Simulation summary

Q: What does HSE06 give for TiPtNi2Ge2 (P4mm)?
A: The energy of formation is -0.49 eV/atom.